Simulation summary

Task: estimate the optB88-vdW//rev-vdW-DF2 result for the bond-breaking step HCHO* → HCO* + H* on fluorine-precovered ruthenium (0001), 11.8 F nm⁻² (surface cell area 1.02 nm²) (remark: the same calculation in rev-vdW-DF2 missed its lab check on clean surfaces' barriers; the barrier may be far too high, as the path may not begin at the reactant's lowest pose; any barrier to entering the layer is left out).
Answer: E<sub>a</sub>,app (from the gas-phase reactant) -0.05 eV

Task: estimate the rev-vdW-DF2 result for the bond-breaking step (CH<sub>3</sub>)<sub>3</sub>CNH<sub>2</sub>* → (CH<sub>3</sub>)<sub>3</sub>CNH* + H* on bromine-precovered molybdenum (110), 5.3 Br nm⁻² (surface cell area 1.12 nm²) (remark: this method missed its lab check on clean surfaces' barriers; the layer rearranges into a higher form than its reference, and a lower one may exist; any barrier to entering the layer is left out).
Answer: E<sub>a</sub>,app (from the gas-phase reactant) 0.11 eV

Task: estimate the rev-vdW-DF2 result for the surface reaction Rh(MeNC(Me)NMe)(CO)<sub>2</sub>(a) → Rh(CH<sub>3</sub>NC(CH<sub>3</sub>)NCH<sub>2</sub>)(CO)<sub>2</sub>(a) + H(a) on Rh(111) with a preadsorbed Si density of 10.2 nm⁻² (1.57 nm² cell, Me-amd: N,N'-dimethylacetamidinate) (remark: this method missed its lab check on clean surfaces' barriers).
Answer: E<sub>a</sub>,app (from the gas-phase reactant) -2.05 eV

Q: What does RPBE//rev-vdW-DF2 give for the hfac (hexafluoroacetylacetonate) H-loss step Ir(hfac)(CO)<sub>2</sub>* → Ir(CF<sub>3</sub>C(O)CC(CF<sub>3</sub>)O)(CO)<sub>2</sub>* + H* on Ir(111) precovered with 4.3 C<sub>2</sub>H<sub>5</sub> per nm² (1.61 nm² cell, hfac: hexafluoroacetylacetonate) (remark: the barrier may be too high, as the path starts above the reactants' lowest state; any barrier to entering the layer is left out)?
A: The E<sub>a</sub>,app (from the gas-phase reactant) is 3.65 eV.